First-principles data

crystal  symmetry  method  result
KCr(SO₄)₂ (chromium potassium sulfate)  No. 147  r2SCAN+U and HSE06  clamped-ion dielectric permittivity ε(∞) 2.67; ε_ion 3.84; real part of the refractive index 1.63; birefringence Δn 0.051; electronic zero-frequency reflectivity R(0) 0.058; electronic contribution to the polarizability 13.5 Å³ per formula unit
UO₂(IO₃)₂ (uranyl iodate)  No. 14  HSE06  clamped-ion dielectric permittivity ε(∞) 3.81; real part of the refractive index 1.95; birefringence Δn 0.242; electronic zero-frequency reflectivity R(0) 0.104; electronic contribution to the polarizability 20.7 Å³ per formula unit
Ag3 Cu3 P2 S8  No. 1  r²SCAN  clamped-ion dielectric permittivity ε(∞) 7.51; ε_ion 2.05; real part of the refractive index 2.74; birefringence Δn 0.080; electronic zero-frequency reflectivity R(0) 0.216; electronic contribution to the polarizability 50.2 Å³ per formula unit
SrSF  Cmce  HSE06  clamped-ion dielectric permittivity ε(∞) 3.50; real part of the refractive index 1.87; birefringence Δn 0.267; electronic zero-frequency reflectivity R(0) 0.092; electronic contribution to the polarizability 6.54 Å³ per formula unit